Calculated properties

formula & space group & system & functional & remark & result \\
\hline
a-InGaZnO4 model prepared by cooling at 270 K/ps & - & Zn atom (with a share of the trapped electrons; neighbours O at 1.97, 2.13 and 2.17 Å; nearest metal In at 2.63 Å; 1.83 Å from the defect) at an O vacancy holding one H (charge -1; as H on metal; the missing O was bonded to 2 In, 1 Ga and 1 Zn; nearest metals Zn at 1.8 Å, In at 1.8 Å, Ga at 1.9 Å, In at 2.7 Å and Ga at 3.3 Å) & LAK ΔSCF on r2SCAN geometries & not checked against measurements; a learned potential made the glass; it may ionize in a larger cell; metals trap two of the electrons, and in HSE06 such forms are almost never as stable as charge +1; includes a lasting rearrangement of the glass; without the cell's charged background, about 0.2 eV higher per unit of positive charge & Zn 2p BE shift vs. mean Zn BE of the defect-free film -0.07 eV \\
In-Ga-Zn oxide (amorphous, 1:1:4 metal atomic ratio) & - & Zn atom (neighbours O at 1.94, 1.95, 1.98 and 1.99 Å; nearest metal Zn at 2.81 Å), defect-free, quenched sample 3 & r2SCAN ΔSCF & not checked against measurements; a learned potential made the glass & Zn 2p BE shift vs. mean Zn BE of the defect-free film -0.06 eV \\
wurtzite ZnO & P63mc & F on O's site next to a vacancy of O, charge +1, atom: Zn with 2 O at 1.97 Å, 1 F at 2.32 Å and 1 Zn at 2.69 Å, 1.6 Å from the defect & HSE06 ΔSCF on r2SCAN geometries & such values missed their lab check, which had only other elements & change in zinc 2p binding energy from its perfect-crystal value 1.32 eV \\
In-Ga-Zn oxide (amorphous, 1:1:2 metal atomic ratio) & - & Zn atom (neighbours O at 1.89, 1.94, 2.03 and 2.22 Å; nearest metal Ga at 3.22 Å; 2.47 Å from the defect) at interstitial H (charge +1; as a hydroxyl; nearest metals In at 2.5 Å, Zn at 2.5 Å, Zn at 2.5 Å, Ga at 2.9 Å and In at 3.2 Å) & LAK ΔSCF on r2SCAN geometries & not checked against measurements; a learned potential made the glass; without the cell's charged background, about 0.2 eV higher per unit of positive charge & Zn 2p BE shift vs. mean Zn BE of the defect-free film 0.59 eV \\
amorphous oxide of Ga and Zn in the atomic ratio 1:5 & - & Zn atom (neighbours O at 1.82, 1.89 and 1.89 Å; nearest metal Zn at 2.71 Å; 2.44 Å from the defect) at an O vacancy (charge +2; the missing O was bonded to 4 Zn; nearest metals Zn at 2.1 Å, Zn at 2.3 Å, Zn at 2.3 Å, Zn at 2.4 Å and Zn at 2.9 Å) & r2SCAN ΔSCF & not checked against measurements; a learned potential made the glass; without the cell's charged background, about 0.2 eV higher per unit of positive charge & Zn 2p BE shift vs. mean Zn BE of the defect-free film 0.75 eV \\
amorphous In-Zn oxide (In:Zn = 1:3) & - & Zn atom (with a share of the trapped electrons; neighbours O at 1.98, 2.04 and 2.07 Å; nearest metal Zn at 2.60 Å; 1.79 Å from the defect) at an O vacancy (charge 0; the missing O was bonded to 1 In and 3 Zn; nearest metals Zn at 1.8 Å, Zn at 1.8 Å, Zn at 1.8 Å, In at 2.2 Å and Zn at 3.1 Å) & LAK ΔSCF on r2SCAN geometries & not checked against measurements; a learned potential made the glass; includes a lasting rearrangement of the glass & Zn 2p BE shift vs. mean Zn BE of the defect-free film 0.15 eV \\